DFT results

Calculations on Se_i in ordered Sn0.75Ge0.25O2 in No. 71 with the study of a defect (r2SCAN, against HSE06's band edges) yield a defect formation energy at mid-gap under the most favorable growth conditions of 3.25 eV and a midgap interstitial formation energy E_form relative to the elemental phase of 3.25 eV.
With the study of a defect (r2SCAN, against HSE06's band edges, with one trapped carrier's self-interaction removed), we obtain for F_i in ordered MgGe0.5Si0.5N2 in No. 31 a defect formation energy at mid-gap under the most favorable growth conditions of 3.36 eV and a midgap interstitial formation energy E_form relative to the elemental phase of -1.99 eV.
With the study of a defect (r2SCAN, against HSE06's band edges), we obtain for Ga_Ge in ordered CdGeAs0.5P1.5 in No. 5 a defect formation energy at mid-gap under the most favorable growth conditions of 0.26 eV and a defect formation energy E_f (most stable site, E_F at mid-gap, growth conditions favoring the defect) of 0.26 eV.
With the study of a defect (r2SCAN, against HSE06's band edges), we obtain for Fe_Zn in 2H-zinc monosulfide a defect formation energy at mid-gap under the most favorable growth conditions of 0.28 eV.
Calculations on Sn_Bi in Ba-Sc-Bi compound Ba3ScBi3 in No. 64 with the study of a defect (r2SCAN+rVV10, against HSE06's band edges, with one trapped carrier's self-interaction removed) yield a defect formation energy at mid-gap under the most favorable growth conditions of 0.96 eV and a defect formation energy E_f (most stable site, E_F at mid-gap, growth conditions favoring the defect) of 0.96 eV.
Calculations on interstitial Ag in Sb16Se21S3 in P-1 with the study of a defect (r2SCAN+rVV10, against HSE06's band edges) yield a defect formation energy at mid-gap under the most favorable growth conditions of 0.47 eV and a midgap interstitial formation energy E_form relative to the elemental phase of 0.47 eV.
Calculations on interstitial Zn in La3SnO6 in R-3 with the study of a defect (r2SCAN, against HSE06's band edges) yield a defect formation energy at mid-gap under the most favorable growth conditions of 1.57 eV and a midgap interstitial formation energy E_form relative to the elemental phase of 1.43 eV.
With the study of a defect (r2SCAN+rVV10, against HSE06's band edges), we obtain for Ge_i in ordered MgSe0.75S0.25 in No. 160 a defect formation energy at mid-gap under the most favorable growth conditions of 3.22 eV and a midgap interstitial formation energy E_form relative to the elemental phase of 3.22 eV.
Calculations on F_i in CuHg2BSe4 in No. 82 with the study of a defect (r2SCAN, against HSE06's band edges) yield a defect formation energy at mid-gap under the most favorable growth conditions of 1.55 eV and a midgap interstitial formation energy E_form relative to the elemental phase of -2.32 eV.
With the study of a defect (r2SCAN+rVV10, against HSE06's band edges), we obtain for Cu_i in Ag2CdSnTe3S in No. 8 a defect formation energy at mid-gap under the most favorable growth conditions of 0.82 eV and a midgap interstitial formation energy E_form relative to the elemental phase of 0.60 eV.
With the study of a defect (r2SCAN+rVV10, against HSE06's band edges), we obtain for Ag on Cd's site in Cd2TeSe in P-4m2 a defect formation energy at mid-gap under the most favorable growth conditions of 0.62 eV.
With the study of a defect (r2SCAN, against HSE06's band edges), we obtain for Te_i in dolomite-type SrSn(BO3)2 a defect formation energy at mid-gap under the most favorable growth conditions of 5.98 eV and a midgap interstitial formation energy E_form relative to the elemental phase of 5.98 eV.
With the study of a defect (r2SCAN+rVV10, against HSE06's band edges), we obtain for Cl_i in Hg2CdTe2S in No. 36 a defect formation energy at mid-gap under the most favorable growth conditions of 1.06 eV and a midgap interstitial formation energy E_form relative to the elemental phase of -0.38 eV.
Calculations on Zn_i in ferroelectric orthorhombic zirconium(IV) oxide with the study of a defect (r2SCAN, against HSE06's band edges) yield a defect formation energy at mid-gap under the most favorable growth conditions of 2.66 eV and a midgap interstitial formation energy E_form relative to the elemental phase of 2.66 eV.
Calculations on F_i in zirconium(IV) selenide in No. 164 with the study of a defect (r2SCAN+rVV10, against HSE06's band edges) yield a defect formation energy at mid-gap under the most favorable growth conditions of 1.74 eV and a midgap interstitial formation energy E_form relative to the elemental phase of -2.32 eV.
With the study of a defect (r2SCAN+rVV10, against HSE06's band edges, with one trapped carrier's self-interaction removed), we obtain for Li_Cd in ordered Mg0.4Cd0.6Te0.2S0.8 in No. 119 a defect formation energy at mid-gap under the most favorable growth conditions of 0.16 eV and a defect formation energy E_f (most stable site, E_F at mid-gap, growth conditions favoring the defect) of 0.14 eV.
Calculations on Cl_i in ZnInAsSe in No. 160 with the study of a defect (r2SCAN+rVV10, against HSE06's band edges, with one trapped carrier's self-interaction removed) yield a defect formation energy at mid-gap under the most favorable growth conditions of 2.22 eV and a midgap interstitial formation energy E_form relative to the elemental phase of 0.51 eV.
With the study of a defect (r2SCAN, against HSE06's band edges), we obtain for P_i in ordered CdGe0.5Si0.5P2 in No. 82 a defect formation energy at mid-gap under the most favorable growth conditions of 2.84 eV and a midgap interstitial formation energy E_form relative to the elemental phase of 2.82 eV.
Calculations on N on O's site in SrO3 in Aea2 with the study of a defect (r2SCAN, against HSE06's band edges) yield a defect formation energy at mid-gap under the most favorable growth conditions of 2.12 eV.
Calculations on Ti_Sn in ordered CdSnSb0.5As1.5 in No. 5 with the study of a defect (r2SCAN+rVV10, against HSE06's band edges) yield a defect formation energy at mid-gap under the most favorable growth conditions of 1.40 eV and a defect formation energy E_f (most stable site, E_F at mid-gap, growth conditions favoring the defect) of 1.40 eV.
With the study of a defect (r2SCAN, against HSE06's band edges), we obtain for S_i in inverse spinel dizinc stannate in No. 74 a defect formation energy at mid-gap under the most favorable growth conditions of 3.37 eV and a midgap interstitial formation energy E_form relative to the elemental phase of 2.82 eV.
With the study of a defect (r2SCAN, against HSE06's band edges), we obtain for Cu_i in bismuth orthotantalate in No. 2 a defect formation energy at mid-gap under the most favorable growth conditions of 1.50 eV and a midgap interstitial formation energy E_form relative to the elemental phase of 1.50 eV.
Calculations on P_Si in tetragonal silicon(IV) sulfide in No. 122 with the study of a defect (r2SCAN, against HSE06's band edges) yield a defect formation energy at mid-gap under the most favorable growth conditions of 0.73 eV.
Calculations on interstitial Li in SnGeO4 in Cmmm with the study of a defect (r2SCAN, against HSE06's band edges) yield a defect formation energy at mid-gap under the most favorable growth conditions of -0.19 eV and a midgap interstitial formation energy E_form relative to the elemental phase of -2.49 eV.
Calculations on Ag on Al's site in Al2CO in R-3m with the study of a defect (r2SCAN, against HSE06's band edges) yield a defect formation energy at mid-gap under the most favorable growth conditions of 1.73 eV and a defect formation energy E_f (most stable site, E_F at mid-gap, growth conditions favoring the defect) of 1.73 eV.
Calculations on Al_i in Pb2SbI in No. 166 with the study of a defect (r2SCAN+rVV10, against HSE06's band edges) yield a defect formation energy at mid-gap under the most favorable growth conditions of 2.58 eV and a midgap interstitial formation energy E_form relative to the elemental phase of 2.33 eV.
With the study of a defect (r2SCAN, against HSE06's band edges), we obtain for Na_i in bismuth oxytelluride in No. 139 a defect formation energy at mid-gap under the most favorable growth conditions of 1.95 eV and a midgap interstitial formation energy E_form relative to the elemental phase of 0.31 eV.
With the study of a defect (r2SCAN+rVV10, against HSE06's band edges), we obtain for Ag on Hg's site in Hg2Cd3SeS4 in I-4m2 a defect formation energy at mid-gap under the most favorable growth conditions of 0.51 eV and a defect formation energy E_f (most stable site, E_F at mid-gap, growth conditions favoring the defect) of 0.51 eV.
With the study of a defect (r2SCAN, against HSE06's band edges), we obtain for Mg_i in AgGeSiP3 in No. 8 a defect formation energy at mid-gap under the most favorable growth conditions of 2.94 eV and a midgap interstitial formation energy E_form relative to the elemental phase of 1.20 eV.
Calculations on H_i in Zr-Pt-Sn compound ZrPtSn in No. 216 with the study of a defect (r2SCAN+rVV10, against HSE06's band edges) yield a defect formation energy at mid-gap under the most favorable growth conditions of 1.56 eV.
With the study of a defect (r2SCAN+rVV10, against HSE06's band edges), we obtain for Ca on In's site in zinc-blende InP in F-43m a defect formation energy at mid-gap under the most favorable growth conditions of 1.74 eV.
Calculations on v_Cu in potassium lanthanum copper selenide (KLa2CuSe4) in No. 63 with the study of a defect (r2SCAN+rVV10, against HSE06's band edges) yield a defect formation energy at mid-gap under the most favorable growth conditions of 0.63 eV.